DFT-r2SCAN predicts that tetragonal MnRu4Al5 in P4/mmm has a Mn 3d contribution to N(EF) in states per eV per Mn atom of 0.49, a Ru 4d contribution to N(EF) in states per eV per Ru atom of 1.12 and an Al 3p contribution to N(EF) in states per eV per Al atom of 0.16.
DFT-r2SCAN predicts that monoclinic MnTa2Te4 in C2/m has a Mn 3d contribution to N(EF) in states per eV per Mn atom of 0.10, a Ta 5d contribution to N(EF) in states per eV per Ta atom of 0.64, a Te 5s contribution to N(EF) in states per eV per Te atom of 0.006 and a Te 5p contribution to N(EF) in states per eV per Te atom of 0.16.
DFT-r2SCAN predicts that Cs3AgCd2F9 in P-3m1 has an Ag 4d contribution to N(EF) in states per eV per Ag atom of 1.59, a Cd 4d contribution to N(EF) in states per eV per Cd atom of 0.038 and a F 2p contribution to N(EF) in states per eV per F atom of 0.13.
DFT-r2SCAN gives monoclinic Li5MgAu6 in P2/m an Au 5d contribution to N(EF) in states per eV per Au atom of 0.046.
DFT-r2SCAN predicts that tetragonal La2Co3PdAs4 in P-4m2 has a La 5d contribution to N(EF) in states per eV per La atom of 0.36, a La 4f contribution to N(EF) in states per eV per La atom of 0.082, a Co 3d contribution to N(EF) in states per eV per Co atom of 0.57, a Pd 4d contribution to N(EF) in states per eV per Pd atom of 0.19, an As 4s contribution to N(EF) in states per eV per As atom of 0.024 and an As 4p contribution to N(EF) in states per eV per As atom of 0.19.
DFT-r2SCAN gives LaMg2Al in F-43m a La 5d contribution to N(EF) in states per eV per La atom of 0.48, a La 4f contribution to N(EF) in states per eV per La atom of 0.11 and an Al 3p contribution to N(EF) in states per eV per Al atom of 0.13.
DFT-r2SCAN predicts that Mn2AuC in P63/mmc has a Mn 3d contribution to N(EF) in states per eV per Mn atom of 0.52, an Au 5d contribution to N(EF) in states per eV per Au atom of 0.068 and a C 2p contribution to N(EF) in states per eV per C atom of 0.087.
r2SCAN+rVV10 gives Tl3In2Br6 in C2/m a Tl 6s contribution to N(EF) in states per eV per Tl atom of 0.001, a Tl 6p contribution to N(EF) in states per eV per Tl atom of 0.007, an In 5s contribution to N(EF) in states per eV per In atom of 0.29, an In 5p contribution to N(EF) in states per eV per In atom of 0.039 and a Br 4p contribution to N(EF) in states per eV per Br atom of 0.060.
DFT-r2SCAN predicts that rhombohedral Zr2FeIr3 in R-3m has a Zr 4d contribution to N(EF) in states per eV per Zr atom of 0.73, a Fe 3d contribution to N(EF) in states per eV per Fe atom of 0.58 and an Ir 5d contribution to N(EF) in states per eV per Ir atom of 0.50.
r2SCAN+U gives orthorhombic Sr3LaNi2O8 in Amm2 a Sr 4d contribution to N(EF) in states per eV per Sr atom of 0.005, a La 5d contribution to N(EF) in states per eV per La atom of 0.006, a La 4f contribution to N(EF) in states per eV per La atom of 0.002, a Ni 3d contribution to N(EF) in states per eV per Ni atom of 0.11 and an O 2p contribution to N(EF) in states per eV per O atom of 0.086.
DFT-r2SCAN predicts that trigonal LaScCu2Sn2 in P-3m1 has a La 5d contribution to N(EF) in states per eV per La atom of 0.65, a La 4f contribution to N(EF) in states per eV per La atom of 0.040, a Sc 3d contribution to N(EF) in states per eV per Sc atom of 0.68, a Cu 3d contribution to N(EF) in states per eV per Cu atom of 0.089, a Sn 5s contribution to N(EF) in states per eV per Sn atom of 0.007 and a Sn 5p contribution to N(EF) in states per eV per Sn atom of 0.17.
r2SCAN+U+rVV10 predicts that monoclinic MnAu2Br6 in C2/c has a Mn 3d contribution to N(EF) in states per eV per Mn atom of 0.24, an Au 5d contribution to N(EF) in states per eV per Au atom of 0.63 and a Br 4p contribution to N(EF) in states per eV per Br atom of 0.48.
DFT-r2SCAN gives monoclinic Sc3Pd4Ga2 in C2/m a Sc 3d contribution to N(EF) in states per eV per Sc atom of 0.62, a Pd 4d contribution to N(EF) in states per eV per Pd atom of 0.17, a Ga 4s contribution to N(EF) in states per eV per Ga atom of 0.023 and a Ga 4p contribution to N(EF) in states per eV per Ga atom of 0.50.
DFT-r2SCAN gives Ba3Mg2 in P-3m1 a Ba 5d contribution to N(EF) in states per eV per Ba atom of 1.11.
DFT-r2SCAN predicts that tetragonal BaAu3Sn4 in P4/mmm has a Ba 5d contribution to N(EF) in states per eV per Ba atom of 0.35, an Au 5d contribution to N(EF) in states per eV per Au atom of 0.10, a Sn 5s contribution to N(EF) in states per eV per Sn atom of 0.073 and a Sn 5p contribution to N(EF) in states per eV per Sn atom of 0.40.
DFT-r2SCAN gives Ca2Zn3Ga4Ge in P-4m2 a Ca 3d contribution to N(EF) in states per eV per Ca atom of 0.22, a Zn 3d contribution to N(EF) in states per eV per Zn atom of 0.009, a Ga 4s contribution to N(EF) in states per eV per Ga atom of 0.028, a Ga 4p contribution to N(EF) in states per eV per Ga atom of 0.25, a Ge 4s contribution to N(EF) in states per eV per Ge atom of 0.061 and a Ge 4p contribution to N(EF) in states per eV per Ge atom of 0.16.